Relaxed structures from a DFT study of the reaction OH* + H2S → SH* + H2O (surface group's replacement) on hydroxylated rutile SnO2(110), with 4.7 terminal OH and 4.7 bridging OH per nm²

They can include metastable forms and reference structures, such as a clean host or a free molecule. Learned potentials proposed many of the starting structures, and made any amorphous part.

A slab (H26O108SSn48), relaxed in r2SCAN+rVV10 with the first 90 atoms held:
183
Lattice="11.7086 0 0 4.0184 10.9974 0 0 0 30" pbc="T T F"
H 0.828 0.143 6.003
H 3.453 1.976 6.006
H 6.062 3.806 6
H 8.692 5.643 6.003
H 11.317 7.475 6.007
H 13.927 9.304 6.001
O 2.922 1.295 6.444
O 5.537 3.125 6.444
O 8.164 4.962 6.444
O 10.786 6.794 6.445
O 13.402 8.622 6.445
O 4.319 10.459 6.444
H 6.565 1.755 6.693
H 9.187 3.588 6.692
H 11.807 5.422 6.694
H 2.718 7.256 6.695
H 5.341 9.089 6.694
H 7.963 10.921 6.693
O 7.095 1.01 7.107
O 9.716 2.843 7.107
O 12.337 4.676 7.109
O 3.249 6.51 7.108
O 5.871 8.343 7.108
O 8.492 10.176 7.108
O 9.669 0.12 8.24
O 12.29 1.953 8.241
O 3.202 3.786 8.242
O 5.824 5.619 8.24
O 8.445 7.452 8.241
O 11.066 9.284 8.242
Sn 2.659 1.777 8.392
Sn 5.279 3.61 8.392
Sn 7.901 5.443 8.391
Sn 10.522 7.275 8.392
Sn 13.143 9.109 8.392
Sn 4.056 10.942 8.392
Sn 8.5 1.793 8.464
Sn 11.122 3.626 8.466
Sn 2.034 5.459 8.466
Sn 4.655 7.292 8.465
Sn 7.277 9.125 8.466
Sn 9.898 10.958 8.466
O 4.719 1.633 8.638
O 7.339 3.466 8.635
O 9.961 5.299 8.638
O 12.582 7.132 8.639
O 3.494 8.965 8.635
O 6.116 10.798 8.637
O 7.262 0.776 9.745
O 9.883 2.609 9.745
O 12.504 4.442 9.746
O 3.417 6.274 9.745
O 6.038 8.107 9.745
O 8.659 9.94 9.746
O 11.658 0.071 10.449
O 2.571 1.904 10.45
O 5.192 3.738 10.449
O 7.813 5.571 10.449
O 10.434 7.403 10.45
O 13.055 9.236 10.45
Sn 1.314 0.911 11.747
O 5.114 1.058 11.712
Sn 3.936 2.744 11.747
O 7.735 2.891 11.712
Sn 6.556 4.577 11.747
O 10.356 4.724 11.713
Sn 9.178 6.41 11.747
O 12.977 6.557 11.713
Sn 11.799 8.243 11.747
O 3.89 8.39 11.713
Sn 14.42 10.076 11.748
O 6.511 10.223 11.714
Sn 7.173 0.905 11.802
Sn 9.794 2.737 11.802
Sn 12.415 4.57 11.802
Sn 3.328 6.403 11.802
Sn 5.949 8.236 11.802
Sn 8.57 10.069 11.803
O 9.226 0.759 11.857
O 11.847 2.592 11.857
O 2.76 4.425 11.857
O 5.381 6.258 11.858
O 8.002 8.091 11.858
O 10.623 9.924 11.857
O 2.657 1.782 13.054
O 5.278 3.615 13.054
O 7.899 5.448 13.054
O 10.52 7.281 13.055
O 13.141 9.114 13.055
O 4.054 10.947 13.054
O 7.122 0.974 13.848
O 9.744 2.81 13.848
O 12.363 4.641 13.848
O 3.278 6.475 13.847
O 5.899 8.309 13.849
O 8.521 10.141 13.85
O 9.644 0.165 15.046
O 12.263 1.998 15.044
O 3.174 3.829 15.044
O 5.797 5.666 15.044
O 8.417 7.496 15.042
O 11.037 9.329 15.046
Sn 11.696 0.02 15.101
Sn 2.607 1.852 15.102
Sn 5.228 3.686 15.099
Sn 7.85 5.519 15.1
Sn 10.47 7.351 15.1
Sn 13.091 9.185 15.098
Sn 5.843 0.013 15.161
O 4.665 1.699 15.187
Sn 8.466 1.846 15.152
O 7.287 3.533 15.19
Sn 11.087 3.679 15.157
O 9.908 5.364 15.19
Sn 13.706 5.511 15.15
O 12.529 7.197 15.19
Sn 4.621 7.346 15.155
O 3.443 9.031 15.188
Sn 7.243 9.177 15.154
O 6.064 10.863 15.195
O 7.216 0.851 16.448
O 3.363 6.348 16.445
O 9.833 2.682 16.452
O 12.452 4.518 16.454
O 5.987 8.19 16.456
O 8.6 10.011 16.46
O 11.616 0.144 17.161
O 2.515 1.974 17.161
O 5.139 3.815 17.151
O 7.762 5.652 17.157
O 10.379 7.476 17.157
O 13.005 9.308 17.152
O 5.062 1.125 18.222
O 3.832 8.451 18.247
O 7.687 2.957 18.258
O 10.304 4.787 18.266
O 12.928 6.619 18.27
O 6.464 10.281 18.324
Sn 1.282 0.961 18.448
Sn 3.906 2.792 18.432
Sn 6.523 4.625 18.432
Sn 9.144 6.461 18.44
Sn 11.766 8.292 18.432
Sn 14.384 10.126 18.43
Sn 7.12 0.98 18.504
Sn 9.743 2.81 18.51
Sn 12.365 4.641 18.513
Sn 3.278 6.472 18.496
Sn 5.894 8.304 18.513
Sn 8.528 10.146 18.523
O 5.352 6.294 18.639
O 10.606 9.964 18.638
O 9.199 0.802 18.66
O 11.821 2.632 18.666
O 2.734 4.466 18.661
O 7.972 8.137 18.697
O 2.689 1.749 19.8
O 5.312 3.573 19.788
O 7.924 5.415 19.795
O 10.552 7.243 19.793
O 13.17 9.078 19.791
O 4.076 10.906 19.8
H 3.217 1.02 20.237
H 5.848 2.821 20.193
H 8.451 4.673 20.217
H 11.082 6.498 20.21
H 13.698 8.338 20.207
H 4.589 10.16 20.222
O 6.828 1.452 20.445
O 3.052 6.971 20.45
O 9.485 3.295 20.458
O 12.103 5.122 20.459
O 5.521 8.664 20.475
O 8.386 10.724 20.45
H 6.21 0.8 20.816
H 4.842 8.029 20.762
H 8.971 2.613 20.911
H 11.566 4.446 20.896
H 2.566 6.283 20.925
H 8.278 9.985 21.08
H 7.01 8.136 21.662
S 8.143 8.076 22.41
H 7.567 8.752 23.418

A slab (H26O108SSn48), relaxed in r2SCAN+rVV10 with the first 90 atoms held:
183
Lattice="11.7086 0 0 4.0184 10.9974 0 0 0 30" pbc="T T F"
H 0.828 0.143 6.003
H 3.453 1.976 6.006
H 6.062 3.806 6
H 8.692 5.643 6.003
H 11.317 7.475 6.007
H 13.927 9.304 6.001
O 2.922 1.295 6.444
O 5.537 3.125 6.444
O 8.164 4.962 6.444
O 10.786 6.794 6.445
O 13.402 8.622 6.445
O 4.319 10.459 6.444
H 6.565 1.755 6.693
H 9.187 3.588 6.692
H 11.807 5.422 6.694
H 2.718 7.256 6.695
H 5.341 9.089 6.694
H 7.963 10.921 6.693
O 7.095 1.01 7.107
O 9.716 2.843 7.107
O 12.337 4.676 7.109
O 3.249 6.51 7.108
O 5.871 8.343 7.108
O 8.492 10.176 7.108
O 9.669 0.12 8.24
O 12.29 1.953 8.241
O 3.202 3.786 8.242
O 5.824 5.619 8.24
O 8.445 7.452 8.241
O 11.066 9.284 8.242
Sn 2.659 1.777 8.392
Sn 5.279 3.61 8.392
Sn 7.901 5.443 8.391
Sn 10.522 7.275 8.392
Sn 13.143 9.109 8.392
Sn 4.056 10.942 8.392
Sn 8.5 1.793 8.464
Sn 11.122 3.626 8.466
Sn 2.034 5.459 8.466
Sn 4.655 7.292 8.465
Sn 7.277 9.125 8.466
Sn 9.898 10.958 8.466
O 4.719 1.633 8.638
O 7.339 3.466 8.635
O 9.961 5.299 8.638
O 12.582 7.132 8.639
O 3.494 8.965 8.635
O 6.116 10.798 8.637
O 7.262 0.776 9.745
O 9.883 2.609 9.745
O 12.504 4.442 9.746
O 3.417 6.274 9.745
O 6.038 8.107 9.745
O 8.659 9.94 9.746
O 11.658 0.071 10.449
O 2.571 1.904 10.45
O 5.192 3.738 10.449
O 7.813 5.571 10.449
O 10.434 7.403 10.45
O 13.055 9.236 10.45
Sn 1.314 0.911 11.747
O 5.114 1.058 11.712
Sn 3.936 2.744 11.747
O 7.735 2.891 11.712
Sn 6.556 4.577 11.747
O 10.356 4.724 11.713
Sn 9.178 6.41 11.747
O 12.977 6.557 11.713
Sn 11.799 8.243 11.747
O 3.89 8.39 11.713
Sn 14.42 10.076 11.748
O 6.511 10.223 11.714
Sn 7.173 0.905 11.802
Sn 9.794 2.737 11.802
Sn 12.415 4.57 11.802
Sn 3.328 6.403 11.802
Sn 5.949 8.236 11.802
Sn 8.57 10.069 11.803
O 9.226 0.759 11.857
O 11.847 2.592 11.857
O 2.76 4.425 11.857
O 5.381 6.258 11.858
O 8.002 8.091 11.858
O 10.623 9.924 11.857
O 2.657 1.782 13.054
O 5.278 3.615 13.054
O 7.899 5.448 13.054
O 10.52 7.281 13.055
O 13.141 9.114 13.055
O 4.054 10.947 13.054
O 7.123 0.976 13.847
O 9.743 2.809 13.848
O 12.365 4.642 13.848
O 3.277 6.475 13.848
O 5.899 8.308 13.849
O 8.519 10.14 13.848
O 9.642 0.165 15.044
O 12.262 1.997 15.045
O 3.176 3.832 15.045
O 5.796 5.663 15.043
O 8.416 7.496 15.046
O 11.04 9.329 15.046
Sn 11.695 0.019 15.101
Sn 2.607 1.853 15.099
Sn 5.229 3.686 15.101
Sn 7.849 5.518 15.101
Sn 10.47 7.352 15.099
Sn 13.093 9.185 15.101
Sn 5.845 0.013 15.153
O 4.666 1.7 15.19
Sn 8.466 1.846 15.155
O 7.287 3.531 15.19
Sn 11.086 3.679 15.152
O 9.908 5.364 15.19
Sn 13.708 5.513 15.156
O 12.53 7.198 15.189
Sn 4.621 7.344 15.153
O 3.443 9.03 15.193
Sn 7.24 9.178 15.158
O 6.063 10.864 15.188
O 12.451 4.516 16.448
O 8.61 10.015 16.45
O 7.212 0.85 16.451
O 9.832 2.684 16.453
O 3.366 6.355 16.455
O 5.981 8.18 16.455
O 11.606 0.142 17.159
O 2.518 1.981 17.153
O 5.14 3.817 17.157
O 7.758 5.644 17.158
O 10.382 7.476 17.153
O 13.011 9.309 17.158
O 6.459 10.287 18.238
O 5.065 1.123 18.259
O 7.684 2.953 18.264
O 10.306 4.787 18.27
O 12.923 6.62 18.251
O 3.841 8.448 18.31
Sn 1.283 0.961 18.434
Sn 3.903 2.792 18.434
Sn 6.523 4.626 18.441
Sn 9.144 6.459 18.435
Sn 11.763 8.293 18.429
Sn 14.389 10.125 18.442
Sn 7.122 0.976 18.509
Sn 9.744 2.809 18.512
Sn 12.365 4.642 18.502
Sn 3.276 6.47 18.514
Sn 5.904 8.308 18.515
Sn 8.517 10.144 18.506
O 2.732 4.463 18.649
O 7.981 8.132 18.648
O 9.2 0.799 18.665
O 11.821 2.635 18.661
O 5.353 6.303 18.682
O 10.596 9.967 18.658
O 2.689 1.741 19.79
O 5.307 3.575 19.794
O 7.93 5.41 19.795
O 10.549 7.246 19.791
O 13.165 9.074 19.798
O 4.085 10.914 19.8
H 3.224 0.991 20.2
H 5.836 2.83 20.21
H 8.462 4.664 20.209
H 11.079 6.506 20.209
H 13.677 8.313 20.201
H 4.634 10.181 20.216
O 5.732 8.879 20.445
O 8.243 10.627 20.449
O 6.867 1.46 20.457
O 9.478 3.288 20.459
O 12.132 5.137 20.454
O 2.931 6.881 20.47
H 2.318 6.21 20.814
H 6.348 0.779 20.908
H 8.934 2.614 20.892
H 11.635 4.453 20.923
H 7.668 9.964 20.862
H 5.316 8.241 21.039
H 3.217 8.013 22.207
H 14.726 9.935 22.341
S 3.511 8.961 23.123

A slab (H26O108SSn48), relaxed in r2SCAN+rVV10 with the first 90 atoms held:
183
Lattice="11.7086 0 0 4.0184 10.9974 0 0 0 30" pbc="T T F"
H 0.828 0.143 6.003
H 3.453 1.976 6.006
H 6.062 3.806 6
H 8.692 5.643 6.003
H 11.317 7.475 6.007
H 13.927 9.304 6.001
O 2.922 1.295 6.444
O 5.537 3.125 6.444
O 8.164 4.962 6.444
O 10.786 6.794 6.445
O 13.402 8.622 6.445
O 4.319 10.459 6.444
H 6.565 1.755 6.693
H 9.187 3.588 6.692
H 11.807 5.422 6.694
H 2.718 7.256 6.695
H 5.341 9.089 6.694
H 7.963 10.921 6.693
O 7.095 1.01 7.107
O 9.716 2.843 7.107
O 12.337 4.676 7.109
O 3.249 6.51 7.108
O 5.871 8.343 7.108
O 8.492 10.176 7.108
O 9.669 0.12 8.24
O 12.29 1.953 8.241
O 3.202 3.786 8.242
O 5.824 5.618 8.24
O 8.445 7.452 8.241
O 11.066 9.284 8.242
Sn 2.659 1.777 8.392
Sn 5.279 3.61 8.392
Sn 7.901 5.443 8.391
Sn 10.522 7.275 8.392
Sn 13.143 9.109 8.392
Sn 4.056 10.942 8.392
Sn 8.5 1.793 8.464
Sn 11.122 3.626 8.466
Sn 2.034 5.459 8.466
Sn 4.655 7.292 8.465
Sn 7.277 9.125 8.466
Sn 9.898 10.958 8.466
O 4.719 1.633 8.638
O 7.339 3.466 8.635
O 9.961 5.299 8.638
O 12.582 7.132 8.638
O 3.494 8.965 8.635
O 6.116 10.798 8.637
O 7.262 0.776 9.745
O 9.883 2.609 9.745
O 12.504 4.442 9.746
O 3.417 6.274 9.746
O 6.038 8.107 9.745
O 8.659 9.94 9.746
O 11.658 0.071 10.449
O 2.571 1.904 10.45
O 5.192 3.738 10.449
O 7.813 5.57 10.449
O 10.434 7.403 10.45
O 13.056 9.236 10.45
Sn 1.314 0.911 11.747
O 5.114 1.058 11.712
Sn 3.936 2.744 11.747
O 7.735 2.891 11.712
Sn 6.556 4.577 11.747
O 10.356 4.724 11.713
Sn 9.178 6.41 11.747
O 12.977 6.557 11.713
Sn 11.799 8.243 11.747
O 3.89 8.39 11.713
Sn 14.42 10.076 11.748
O 6.511 10.223 11.714
Sn 7.173 0.904 11.802
Sn 9.794 2.737 11.802
Sn 12.415 4.57 11.802
Sn 3.328 6.403 11.802
Sn 5.949 8.236 11.802
Sn 8.57 10.069 11.802
O 9.226 0.759 11.857
O 11.847 2.592 11.857
O 2.76 4.425 11.858
O 5.381 6.258 11.858
O 8.002 8.091 11.858
O 10.623 9.924 11.857
O 2.657 1.782 13.054
O 5.278 3.615 13.054
O 7.899 5.448 13.054
O 10.52 7.28 13.054
O 13.141 9.114 13.054
O 4.054 10.947 13.054
O 7.122 0.973 13.848
O 9.744 2.809 13.846
O 12.363 4.641 13.846
O 3.279 6.476 13.846
O 5.9 8.308 13.849
O 8.521 10.14 13.849
O 9.645 0.164 15.045
O 12.263 1.997 15.042
O 3.174 3.829 15.043
O 5.797 5.665 15.043
O 8.419 7.495 15.044
O 11.038 9.328 15.046
Sn 11.697 0.02 15.102
Sn 2.607 1.851 15.101
Sn 5.228 3.686 15.099
Sn 7.85 5.518 15.098
Sn 13.708 5.511 15.149
Sn 10.471 7.35 15.099
Sn 13.092 9.184 15.099
Sn 5.843 0.012 15.162
O 4.666 1.698 15.186
Sn 8.466 1.845 15.151
O 7.288 3.532 15.189
Sn 11.087 3.678 15.155
O 9.909 5.364 15.19
O 12.53 7.197 15.19
Sn 4.622 7.346 15.156
O 3.443 9.03 15.189
Sn 7.244 9.177 15.155
O 6.064 10.862 15.194
O 7.218 0.848 16.449
O 3.362 6.348 16.445
O 9.834 2.681 16.45
O 12.454 4.518 16.451
O 5.989 8.188 16.457
O 8.602 10.01 16.46
O 11.616 0.144 17.161
O 2.515 1.974 17.159
O 5.138 3.815 17.15
O 7.759 5.65 17.154
O 10.382 7.476 17.157
O 13.005 9.308 17.153
O 5.064 1.125 18.216
O 3.833 8.451 18.247
O 7.688 2.957 18.256
O 10.305 4.786 18.259
O 12.927 6.619 18.273
O 6.465 10.28 18.318
Sn 1.284 0.96 18.448
Sn 3.905 2.791 18.431
Sn 6.523 4.624 18.432
Sn 9.143 6.458 18.43
Sn 11.766 8.292 18.434
Sn 14.386 10.125 18.431
Sn 7.12 0.98 18.504
Sn 9.744 2.809 18.508
Sn 12.366 4.639 18.509
Sn 3.278 6.473 18.498
Sn 5.896 8.303 18.516
Sn 8.526 10.149 18.524
O 5.352 6.293 18.639
O 10.604 9.962 18.647
O 9.199 0.802 18.661
O 11.821 2.632 18.664
O 2.733 4.467 18.66
O 7.977 8.137 18.696
O 2.69 1.751 19.796
O 5.311 3.573 19.787
O 7.928 5.414 19.792
O 10.552 7.231 19.8
O 13.169 9.077 19.792
O 4.078 10.905 19.799
H 3.225 1.02 20.23
H 5.848 2.822 20.194
H 8.456 4.669 20.21
H 11.091 6.475 20.196
H 13.699 8.337 20.208
H 4.593 10.16 20.222
O 6.831 1.458 20.444
O 3.052 6.975 20.45
O 8.377 10.751 20.444
O 9.489 3.302 20.455
O 12.091 5.126 20.454
O 5.536 8.674 20.474
H 6.213 0.81 20.821
H 4.865 8.036 20.775
H 8.98 2.621 20.915
H 11.555 4.447 20.89
H 2.572 6.287 20.931
H 8.242 10.043 21.103
H 8.987 7.648 21.597
H 7.097 8.128 21.704
S 8.181 8.216 22.512

A slab (H24O107SSn48), relaxed in r2SCAN+rVV10 with the first 90 atoms held:
180
Lattice="11.7086 0 0 4.0184 10.9974 0 0 0 30" pbc="T T F"
H 0.828 0.143 6.003
H 3.453 1.976 6.006
H 6.062 3.806 6
H 8.692 5.643 6.003
H 11.317 7.475 6.007
H 13.927 9.304 6.001
O 2.922 1.295 6.444
O 5.537 3.125 6.444
O 8.164 4.962 6.444
O 10.786 6.794 6.445
O 13.402 8.622 6.445
O 4.319 10.459 6.444
H 6.565 1.755 6.693
H 9.187 3.588 6.692
H 11.807 5.422 6.694
H 2.718 7.256 6.695
H 5.341 9.089 6.694
H 7.963 10.921 6.693
O 7.095 1.01 7.107
O 9.716 2.843 7.107
O 12.337 4.676 7.109
O 3.249 6.51 7.108
O 5.871 8.343 7.108
O 8.492 10.176 7.108
O 9.669 0.12 8.24
O 12.29 1.953 8.241
O 3.202 3.786 8.242
O 5.824 5.619 8.24
O 8.445 7.452 8.241
O 11.066 9.284 8.242
Sn 2.659 1.777 8.392
Sn 5.279 3.61 8.392
Sn 7.901 5.443 8.391
Sn 10.522 7.275 8.392
Sn 13.143 9.109 8.392
Sn 4.056 10.942 8.392
Sn 8.5 1.793 8.464
Sn 11.122 3.626 8.466
Sn 2.034 5.459 8.466
Sn 4.655 7.292 8.465
Sn 7.277 9.125 8.466
Sn 9.898 10.958 8.466
O 4.719 1.633 8.638
O 7.339 3.466 8.635
O 9.961 5.299 8.638
O 12.582 7.132 8.639
O 3.494 8.965 8.635
O 6.116 10.798 8.637
O 7.262 0.776 9.745
O 9.883 2.609 9.745
O 12.504 4.442 9.746
O 3.417 6.274 9.745
O 6.038 8.107 9.745
O 8.659 9.94 9.746
O 11.658 0.071 10.449
O 2.571 1.904 10.45
O 5.192 3.738 10.449
O 7.813 5.571 10.449
O 10.434 7.403 10.45
O 13.055 9.236 10.45
Sn 1.314 0.911 11.747
O 5.114 1.058 11.712
Sn 3.936 2.744 11.747
O 7.735 2.891 11.712
Sn 6.556 4.577 11.747
O 10.356 4.724 11.713
Sn 9.178 6.41 11.747
O 12.977 6.557 11.713
Sn 11.799 8.243 11.747
O 3.89 8.39 11.713
Sn 14.42 10.076 11.748
O 6.511 10.223 11.714
Sn 7.173 0.905 11.802
Sn 9.794 2.737 11.802
Sn 12.415 4.57 11.802
Sn 3.328 6.403 11.802
Sn 5.949 8.236 11.802
Sn 8.57 10.069 11.803
O 9.226 0.759 11.857
O 11.847 2.592 11.857
O 2.76 4.425 11.857
O 5.381 6.258 11.858
O 8.002 8.091 11.858
O 10.623 9.924 11.857
O 2.657 1.782 13.054
O 5.278 3.615 13.054
O 7.899 5.448 13.054
O 10.52 7.281 13.055
O 13.141 9.114 13.055
O 4.054 10.947 13.054
O 7.123 0.974 13.845
O 9.745 2.807 13.846
O 12.367 4.64 13.845
O 8.515 10.135 13.849
O 3.286 6.476 13.851
O 5.9 8.304 13.857
O 9.643 0.164 15.049
O 12.264 1.994 15.05
O 8.416 7.495 15.049
O 11.039 9.33 15.048
Sn 5.842 0.012 15.148
Sn 11.696 0.016 15.102
Sn 2.608 1.852 15.101
Sn 5.229 3.685 15.097
Sn 11.088 3.678 15.15
O 3.175 3.829 15.051
Sn 7.851 5.516 15.099
O 5.798 5.665 15.053
Sn 10.471 7.35 15.097
Sn 13.094 9.183 15.097
O 4.665 1.697 15.184
Sn 8.466 1.845 15.152
O 7.288 3.531 15.183
O 9.91 5.363 15.185
Sn 13.711 5.515 15.151
O 12.529 7.197 15.18
Sn 4.627 7.348 15.175
O 3.444 9.03 15.19
Sn 7.237 9.172 15.166
O 6.064 10.863 15.199
O 7.202 0.857 16.445
O 9.833 2.681 16.448
O 12.455 4.511 16.442
O 3.357 6.361 16.456
O 5.979 8.205 16.491
O 8.6 10.023 16.452
O 5.149 3.798 17.149
O 13.019 9.298 17.149
O 11.62 0.125 17.163
O 2.523 1.964 17.165
O 7.765 5.641 17.153
O 10.386 7.472 17.15
O 12.918 6.609 18.231
O 5.052 1.117 18.262
O 7.687 2.956 18.258
O 10.307 4.781 18.259
O 3.848 8.458 18.317
Sn 1.277 0.96 18.439
Sn 3.908 2.796 18.429
Sn 6.524 4.624 18.432
Sn 9.151 6.452 18.428
Sn 11.774 8.284 18.424
Sn 14.377 10.122 18.44
O 6.478 10.294 18.367
Sn 7.121 0.981 18.499
Sn 9.745 2.805 18.505
Sn 12.366 4.639 18.496
Sn 3.271 6.472 18.514
Sn 8.543 10.133 18.503
O 9.191 0.801 18.644
O 11.824 2.635 18.646
O 2.731 4.458 18.646
O 5.339 6.278 18.623
O 8.001 8.133 18.649
Sn 5.906 8.292 18.578
O 10.619 9.963 18.624
O 2.67 1.775 19.812
O 5.311 3.568 19.788
O 7.932 5.41 19.787
O 10.552 7.245 19.792
O 13.166 9.063 19.791
O 4.017 10.991 19.799
H 5.851 2.82 20.193
H 8.458 4.666 20.206
H 11.085 6.499 20.204
H 13.695 8.302 20.198
H 3.161 1.086 20.306
O 6.845 1.455 20.446
O 12.107 5.125 20.446
O 2.918 6.92 20.444
H 4.469 10.295 20.352
O 9.495 3.289 20.453
O 8.46 10.575 20.486
H 6.234 0.803 20.822
H 2.355 6.239 20.841
H 8.979 2.606 20.904
H 11.581 4.445 20.89
S 5.626 8.576 21.02
H 8.707 9.828 21.042
H 6.661 9.439 21.054

A slab (H24O107SSn48), relaxed in r2SCAN+rVV10 with the first 90 atoms held:
180
Lattice="11.7086 0 0 4.0184 10.9974 0 0 0 30" pbc="T T F"
H 0.828 0.143 6.003
H 3.453 1.976 6.006
H 6.062 3.806 6
H 8.692 5.643 6.003
H 11.317 7.475 6.007
H 13.927 9.304 6.001
O 2.922 1.295 6.444
O 5.537 3.125 6.444
O 8.164 4.962 6.444
O 10.786 6.794 6.445
O 13.402 8.622 6.445
O 4.319 10.459 6.444
H 6.565 1.755 6.693
H 9.187 3.588 6.692
H 11.807 5.422 6.694
H 2.718 7.256 6.695
H 5.341 9.089 6.694
H 7.963 10.921 6.693
O 7.095 1.01 7.107
O 9.716 2.843 7.107
O 12.337 4.676 7.109
O 3.249 6.51 7.108
O 5.871 8.343 7.108
O 8.492 10.176 7.108
O 9.669 0.12 8.24
O 12.29 1.953 8.241
O 3.202 3.786 8.242
O 5.824 5.619 8.24
O 8.445 7.452 8.241
O 11.066 9.284 8.242
Sn 2.659 1.777 8.392
Sn 5.279 3.61 8.392
Sn 7.901 5.443 8.391
Sn 10.522 7.275 8.392
Sn 13.143 9.109 8.392
Sn 4.056 10.942 8.392
Sn 8.5 1.793 8.464
Sn 11.122 3.626 8.466
Sn 2.034 5.459 8.466
Sn 4.655 7.292 8.465
Sn 7.277 9.125 8.466
Sn 9.898 10.958 8.466
O 4.719 1.633 8.638
O 7.339 3.466 8.635
O 9.961 5.299 8.638
O 12.582 7.132 8.639
O 3.494 8.965 8.635
O 6.116 10.798 8.637
O 7.262 0.776 9.745
O 9.883 2.609 9.745
O 12.504 4.442 9.746
O 3.417 6.274 9.745
O 6.038 8.107 9.745
O 8.659 9.94 9.746
O 11.658 0.071 10.449
O 2.571 1.904 10.45
O 5.192 3.738 10.449
O 7.813 5.571 10.449
O 10.434 7.403 10.45
O 13.055 9.236 10.45
Sn 1.314 0.911 11.747
O 5.114 1.058 11.712
Sn 3.936 2.744 11.747
O 7.735 2.891 11.712
Sn 6.556 4.577 11.747
O 10.356 4.724 11.713
Sn 9.178 6.41 11.747
O 12.977 6.557 11.713
Sn 11.799 8.243 11.747
O 3.89 8.39 11.713
Sn 14.42 10.076 11.748
O 6.511 10.223 11.714
Sn 7.173 0.905 11.802
Sn 9.794 2.737 11.802
Sn 12.415 4.57 11.802
Sn 3.328 6.403 11.802
Sn 5.949 8.236 11.802
Sn 8.57 10.069 11.803
O 9.226 0.759 11.857
O 11.847 2.592 11.857
O 2.76 4.425 11.857
O 5.381 6.258 11.858
O 8.002 8.091 11.858
O 10.623 9.924 11.857
O 2.657 1.782 13.054
O 5.278 3.615 13.054
O 7.899 5.448 13.054
O 10.52 7.281 13.055
O 13.141 9.114 13.055
O 4.054 10.947 13.054
O 7.122 0.975 13.844
O 9.745 2.809 13.846
O 12.368 4.64 13.845
O 3.287 6.476 13.85
O 5.9 8.304 13.857
O 8.515 10.134 13.85
O 9.644 0.165 15.043
O 12.261 1.995 15.048
O 11.039 9.331 15.048
Sn 5.841 0.012 15.149
Sn 11.696 0.016 15.103
Sn 8.467 1.844 15.144
Sn 2.607 1.851 15.098
Sn 5.229 3.685 15.099
O 3.177 3.83 15.052
Sn 7.851 5.516 15.1
Sn 13.711 5.516 15.15
O 5.799 5.663 15.054
Sn 10.471 7.35 15.096
O 8.416 7.495 15.053
Sn 13.093 9.184 15.099
O 4.667 1.699 15.182
O 7.288 3.529 15.19
Sn 11.088 3.678 15.151
O 9.909 5.362 15.183
O 12.53 7.199 15.18
Sn 4.627 7.347 15.175
O 3.443 9.03 15.195
Sn 7.236 9.172 15.171
O 6.062 10.863 15.195
O 7.217 0.852 16.444
O 12.454 4.513 16.44
O 9.825 2.68 16.451
O 3.357 6.36 16.455
O 5.978 8.197 16.489
O 8.597 10.033 16.452
O 10.391 7.47 17.145
O 11.608 0.135 17.166
O 2.525 1.961 17.153
O 5.15 3.797 17.157
O 7.77 5.631 17.155
O 13.015 9.312 17.156
O 5.085 1.141 18.245
O 12.92 6.614 18.225
O 7.686 2.948 18.31
O 10.303 4.784 18.25
O 3.849 8.455 18.324
O 6.464 10.286 18.327
Sn 1.281 0.961 18.439
Sn 3.899 2.791 18.427
Sn 6.525 4.625 18.432
Sn 9.151 6.461 18.426
Sn 11.77 8.284 18.424
Sn 14.385 10.119 18.446
Sn 7.124 0.966 18.494
Sn 9.751 2.81 18.504
Sn 12.364 4.643 18.493
Sn 3.271 6.47 18.515
Sn 8.526 10.146 18.504
O 11.825 2.637 18.637
O 2.729 4.457 18.643
O 5.337 6.272 18.617
O 8.003 8.139 18.626
Sn 5.91 8.288 18.582
O 10.601 9.955 18.625
O 9.195 0.803 18.697
O 2.689 1.747 19.794
O 5.291 3.591 19.801
O 7.926 5.421 19.788
O 10.558 7.237 19.786
O 13.162 9.068 19.797
O 4.028 10.984 19.805
H 3.221 0.994 20.197
H 8.456 4.695 20.219
H 11.091 6.491 20.196
H 13.688 8.301 20.201
H 5.779 2.891 20.288
O 12.106 5.124 20.442
O 2.905 6.923 20.443
H 4.505 10.295 20.35
O 8.258 10.632 20.449
O 6.747 1.254 20.472
O 9.576 3.343 20.456
H 5.074 0.016 20.772
H 2.342 6.241 20.839
H 11.55 4.453 20.865
H 7.408 0.859 21.049
H 9.207 2.64 21.001
S 5.663 8.563 21.015
H 6.804 9.286 21.091
